DFT results

formula & case & method & remark & result \\
\hline
clean W(110) surface & reaction C2H5S2* → C2H5S* + S* at a full inhibitor layer of 1,2-ethanedithiol (bound by ethanedithiol → C2H5S2* + ½ H2; 3.4 per nm²), in-plane cell area 1.48 nm² & r²SCAN+rVV10 & - & d_TS(S–C) of the bond cleaved in the reaction 2.22 angstrom; lower bound on the magnitude of the imaginary vibrational frequency at the transition state 330 1/cm; ZPE contribution to the barrier height -0.06 eV \\
clean Mo(110) surface & diethylzinc adsorbed on a full inhibitor layer of butanethiol (bound by BuSH → C4H9S* + ½ H2; 5.9 per nm²), less one molecule per cell,, in-plane cell area 1.54 nm² & optB88-vdW//r²SCAN+rVV10 & not checked against measurements & energy of molecular adsorption, with negative values meaning bound -0.55 eV \\
hydroxylated (-111) surface of monoclinic ZrO2, with 4.5 bridging OH groups per nm² & tetrakis(dimethylamido)zirconium adsorbed on a full inhibitor layer of butanethiol (bound by BuSH + OH* → C4H9S* + H2O; 3.0 per nm²), less one molecule per cell,, in-plane cell area 1.33 nm² & rev-vdW-DF2//r²SCAN+rVV10 & not checked against measurements; it binds more strongly between the inhibitors & energy of molecular adsorption, with negative values meaning bound -1.17 eV \\
bare amorphous HfO2 & bis(ethylbenzene)molybdenum adsorbed, 1.19 nm² cell & transition-state theory on optB88-vdW//r²SCAN+rVV10 & not checked against measurements; crowded by its periodic images; one patch of a glass that a learned potential made & Arrhenius E_des for intact molecular desorption at 250 °C 1.51 eV; log10 of the molecular desorption rate constant in s⁻¹ at 150 °C 0.8; log10 of the molecular desorption rate constant in s⁻¹ at 250 °C 4.3; log10 of the molecular desorption rate constant in s⁻¹ at 350 °C 6.6; log10 of the molecular desorption rate constant in s⁻¹ at 450 °C 8.2 \\
methylated amorphous SiO2 with 2.8 Si-CH3/nm² and 1.4 OH/nm² (model of SiOCH) & reaction CCTBA → Co2(CO)5(C6H10)* + CO (CCTBA = dicobalt hexacarbonyl tert-butylacetylene) at a full inhibitor layer of (dimethylamino)trimethylsilane (bound by SiMe3(NMe2) + H* → SiC3H9* + C2H7N; 0.7 per nm²), at a gas pressure of 10 Pa, in a 1.45 nm² simulation cell & transition-state theory on ωB97M-V//r²SCAN+rVV10 & not checked against measurements; its electronic state is in doubt; one patch of a glass that a learned potential made; the slab may have a lower form; with estimated vibrations & lg(r_net / s⁻¹) per site, competing pathways excluded, T = 150 °C -19.1; lg(r_net / s⁻¹) per site, competing pathways excluded, T = 250 °C -16.2; lg(r_net / s⁻¹) per site, competing pathways excluded, T = 350 °C -14.1 \\
wurtzite CoO(0001) with 5.7 bridging OH per nm² (a model of native cobalt oxide) & tricarbonyl(trimethylenemethane)ruthenium adsorbed on a full inhibitor layer of ethanol (bound by EtOH + OH* → C2H5O* + H2O; 5.7 per nm²), in-plane cell area 1.40 nm² & HSE06-D3(BJ)//r²SCAN+rVV10 & not checked against measurements & energy of molecular adsorption, with negative values meaning bound -0.37 eV \\
amorphous MoO3, OH coverage 4.1 nm⁻² (native MoOx model) & reaction O-H* + Ru(EtCp)2 → O-Ru(EtCp)* + EtCpH (Ru(EtCp)2 = bis(ethylcyclopentadienyl)ruthenium) at a full inhibitor layer of acetic acid (bound by AcOH + OH* → C2H3O2* + H2O; 4.1 per nm²), less one molecule per cell,, in-plane cell area 1.46 nm² & r²SCAN+rVV10 & not checked against measurements; a structure isn't fully relaxed; one patch of a glass that a learned potential made; the reference layer relaxed to a lower form & ΔE_rxn (separated reactants → adsorbed products) -0.09 eV; reaction energy from the separated reactants to the separated products 1.47 eV \\
(0001) facet of hexagonal La2O3 bearing 10.0 hydroxyl (OH) groups per square nanometer & reaction MoO2Cl2 → MoO2Cl* + Cl*, in-plane cell area 1.20 nm² & r²SCAN+rVV10 & an unconfirmed saddle; other bonds change too; the slab has a lower form; the surface has many forms, and lower ones may exist & Bader partial charge on the reacting La atom in the transition-state structure 2.11 e; Bader partial charge on the reacting O atom in the transition-state structure -1.20 e; Bader partial charge on the reacting Mo atom in the transition-state structure 2.65 e; Bader partial charge on the reacting Cl atom in the transition-state structure -0.77 e \\
clean Ru(0001) surface & reaction TiBr4 → TiBr3* + Br* at a full inhibitor layer of (dimethylamino)trimethylsilane (bound by SiMe3(NMe2) → SiC5H14N* + ½ H2; 1.9 per nm²), less one molecule per cell,, in-plane cell area 1.57 nm² & r²SCAN+rVV10 & an unconfirmed saddle; the inhibitors move aside, over an unknown barrier & Bader partial charge on the reacting Ti atom in the transition-state structure 1.49 e; Bader partial charge on the reacting Br atom in the transition-state structure -0.49 e \\
clean Rh(111) surface & bis(ethylcyclopentadienyl)ruthenium adsorbed on a full inhibitor layer of aniline (bound by aniline → C6H6N* + ½ H2; 3.0 per nm²), less one molecule per cell,, at a gas pressure of 10 Pa, in a 0.99 nm² simulation cell & transition-state theory on optB88-vdW//r²SCAN+rVV10 & not checked against measurements; its electronic state is in doubt; r2SCAN+rVV10's magnetism here may be an artefact; with estimated vibrations & log10 θ_eq of the intact molecule at 250 °C, neglecting reactions -3.4 \\
H/Si0.5Ge0.5(100)-(2×1) (two H per dimer, one on each atom) & reaction MoCl5 → MoCl5* (in which the surface's Si-Ge bond parts), at a gas pressure of 10 Pa, in a 1.22 nm² simulation cell & transition-state theory on HSE06-D3(BJ)//r²SCAN+rVV10 & r2SCAN+rVV10 missed its lab check on sticking probabilities; a structure isn't fully relaxed; one random arrangement of the alloy; other bonds change too; with estimated vibrations & log10 k_fwd (k_fwd in s⁻¹, adsorbed reactant) at 250 °C 5.0 \\
clean (100) surface of TiN & reaction [C2H2N3]* + Mo(CO)6 → [C2H2N3]Mo(CO)5* + CO at a full inhibitor layer of 1,2,4-triazole (bound by triazole → C2H2N3* + ½ H2; 5.6 per nm²), less one molecule per cell,, at a gas pressure of 10 Pa, in a 1.78 nm² simulation cell & transition-state theory on rev-vdW-DF2//r²SCAN+rVV10 & not checked against measurements; from a constrained structure, not a true saddle; with estimated vibrations & lg(r_net / s⁻¹) per site, competing pathways excluded, T = 150 °C -10.9; lg(r_net / s⁻¹) per site, competing pathways excluded, T = 250 °C -9.2; lg(r_net / s⁻¹) per site, competing pathways excluded, T = 350 °C -8.0 \\
amorphous Si3N4 surface with 4.3 NH2 nm⁻² and 4.3 NH nm⁻² & tetrakis(dimethylamido)hafnium adsorbed on a full inhibitor layer of (3-aminopropyl)triethoxysilane (bound by APTES → SiC9H22NO3* + H*; 1.7 per nm²), at a gas pressure of 10 Pa, in a 1.16 nm² simulation cell & transition-state theory on optB88-vdW//r²SCAN+rVV10 & not checked against measurements; one patch of a glass that a learned potential made; the reference layer relaxed to a lower form; the slab has a lower form; with estimated vibrations & log10 θ_eq of the intact molecule at 250 °C, neglecting reactions -8.9 \\
Si(100)-(2×1) with H-Si-Si-H surface dimers (one H per dimer atom) & MoOCl4 adsorbed, at a gas pressure of 10 Pa, in a 1.18 nm² simulation cell & transition-state theory on rev-vdW-DF2//r²SCAN+rVV10 & not checked against measurements; an electron probably moves on adsorption & log10 θ_eq of the intact molecule at 250 °C, neglecting reactions -6.4 \\
pristine cubic TaN(100), distorted & inhibitor layer of aniline (bound by aniline → C6H6N* + ½ H2), in-plane cell area 1.54 nm² & RPBE//r²SCAN+rVV10 & r2SCAN+rVV10 missed its lab check on layers' densities and losses; its electronic state is in doubt & ΔE_rxn per added molecule, 0 → 0.6 nm⁻² -0.54 eV \\
bare Cu(110) & reaction Ru(EtCp)2 → C14H17Ru* + H* (by C-H scission; Ru(EtCp)2 = bis(ethylcyclopentadienyl)ruthenium) at a full inhibitor layer of (dimethylamino)trimethylsilane (bound by SiMe3(NMe2) → SiC5H14N* + ½ H2; 1.9 per nm²), 1.08 nm² cell, gas at 10 Pa & transition-state theory on optB88-vdW//r²SCAN+rVV10 & not checked against measurements; with estimated vibrations & activation energy of the reaction from the adsorbed state, from the local Arrhenius slope at 250 °C 1.92 eV; log10 k_fwd (k_fwd in s⁻¹, adsorbed reactant) at 250 °C -4.9; log10 k_r (reverse reaction, k_r in s⁻¹) at 250 °C 4.8; log10 of the reaction probability at 250 °C -14.6 \\
amorphous Al2O3 with 7.2 OH per 100 Å² of surface & MoCl5 adsorbed on a full inhibitor layer of FC6H4NH2 (bound by FC6H4NH2 + OH* → C6H5NF* + H2O; 3.6 per nm²), less one molecule per cell,, in-plane cell area 1.11 nm² & optB88-vdW//r²SCAN+rVV10 & not checked against measurements; includes a rearrangement of the surface; one patch of a glass that a learned potential made; the slab has a lower form & energy of molecular adsorption, with negative values meaning bound -1.22 eV \\
unpassivated (111)-oriented CoSi2 with a terminal Si-Co-Si trilayer & reaction Ru(tmm)(CO)3 → Ru(tmm)(CO)2* + CO* (with further changes of bonds; Ru(tmm)(CO)3 = tricarbonyl(trimethylenemethane)ruthenium), in-plane cell area 1.10 nm² & r²SCAN+rVV10 & - & d_TS(Ru–C) of the bond cleaved in the reaction 2.30 angstrom; lower bound on the magnitude of the imaginary vibrational frequency at the transition state 149 1/cm; zero-point vibrational energy (ZPVE) correction to the transition-state energy vs separated reactants 0.02 eV \\
Cu2O(100) with 5.6 bridging OH per nm² (a model of copper's native oxide) & bis(ethylcyclopentadienyl)ruthenium adsorbed on a full inhibitor layer of 3-hexyne (bound by hexyne + H* → C6H11*; 2.8 per nm²), 1.43 nm² cell & HSE06-D3(BJ)//r²SCAN+rVV10 & not checked against measurements & energy of molecular adsorption, with negative values meaning bound -0.75 eV \\
non-crystalline RuO2 skin on Ru(0001) carrying 3.8 OH groups per nm² (native oxide of ruthenium, modelled) & reaction O-H* + Ru(tmm)(CO)3 → O-Ru(CO)3(tmm·H)* (Ru(tmm)(CO)3 = tricarbonyl(trimethylenemethane)ruthenium) at a full inhibitor layer of 3-hexyne (bound by hexyne → C6H10*; 0.6 per nm²), in-plane cell area 1.57 nm² & optB88-vdW//r²SCAN+rVV10 & not checked against measurements; its electronic state is in doubt; one patch of a glass that a learned potential made & ΔE_rxn (separated reactants → adsorbed products) -1.55 eV \\
clean Co(0001) surface & reaction C2H5O* → C2H5* + O* at a full inhibitor layer of ethanol (bound by EtOH → C2H5O* + ½ H2; 5.4 per nm²), in-plane cell area 1.47 nm² & transition-state theory on rev-vdW-DF2//r²SCAN+rVV10 & r2SCAN+rVV10 missed its lab check on layers' densities and losses; the loss may only thin the layer; the product can fall back, so it assumes a further step that takes 1 s; the products may lie far above their lowest places; with estimated vibrations & lg(r_net / s⁻¹) per site, competing pathways excluded, T = 150 °C -3.0; lg(r_net / s⁻¹) per site, competing pathways excluded, T = 250 °C -2.5; lg(r_net / s⁻¹) per site, competing pathways excluded, T = 350 °C -2.1; lg(r_net / s⁻¹) per site, competing pathways excluded, T = 450 °C -1.9 \\
AlN(0001), with NH2 on three in four of the top Al atoms and NH3 on the rest & reaction Mo(PhEt)2 → Mo(PhEt)* + PhEt (Mo(PhEt)2 = bis(ethylbenzene)molybdenum), 1.00 nm² cell, gas at 10 Pa & transition-state theory on r²SCAN+rVV10 & this method missed its lab check on sticking probabilities; a higher saddle may lie on the way; a lower path may exist; a structure isn't fully relaxed; an unconfirmed saddle; from a constrained structure, not a true saddle; the polar slab has an unscreened field & lg(r_net / s⁻¹) per site, competing pathways excluded, T = 150 °C -13.7; lg(r_net / s⁻¹) per site, competing pathways excluded, T = 250 °C -11.0; lg(r_net / s⁻¹) per site, competing pathways excluded, T = 350 °C -9.2; lg(r_net / s⁻¹) per site, competing pathways excluded, T = 450 °C -7.9 \\
hydroxyl-covered wurtzite ZnO(0001) (bridging OH coverage 5.6 nm⁻²) & reaction MoO2Cl2 → MoO2Cl* + Cl* at a full inhibitor layer of (dimethylamino)trimethylsilane (bound by SiMe3(NMe2) + H* → SiC3H9* + C2H7N; 2.8 per nm²), at a gas pressure of 10 Pa, in a 1.44 nm² simulation cell & transition-state theory on HSE06-D3(BJ)//r²SCAN+rVV10 & not checked against measurements; a product has no bond to the surface, and might desorb; a surface atom is drawn up, over an unknown barrier; from a constrained structure, not a true saddle; the polar slab has an unscreened field; the top may be a constrained point on the way into the layer; with estimated vibrations & log10 k_r (reverse reaction, k_r in s⁻¹) at 400 °C 4.2 \\
H-terminated Si0.5Ge0.5(100)(2×1) (one H per dimer atom) vs. amorphous SiO2 with 4.1 OH/nm² & initial uptake of (tert-butyl)phosphine with no inhibitor, precursor gas at 10 Pa & transition-state theory on r²SCAN+rVV10 (no better than guessing on published processes) & this method missed its lab check on sticking probabilities; first steps on ideal surfaces, not a film's selectivity; one patch of a glass that a learned potential made; the limits are for a further step that takes 1 s or no time; the slab has a lower form; this approach missed its lab check on selectivity; uptake on SiO2 may be too low & lower bound on log10 S at 400 °C (S being the uptake rate on H-terminated SiGe divided by that on SiO2) 3.9; lower bound on log10 S at 500 °C (S being the uptake rate on H-terminated SiGe divided by that on SiO2) 3.1; lower bound on log10 S at 600 °C (S being the uptake rate on H-terminated SiGe divided by that on SiO2) 2.9; upper limit of log10 uptake-rate selectivity for H-terminated SiGe over SiO2 at 400 °C 12.0; upper limit of log10 uptake-rate selectivity for H-terminated SiGe over SiO2 at 500 °C 10.6; upper limit of log10 uptake-rate selectivity for H-terminated SiGe over SiO2 at 600 °C 9.5 \\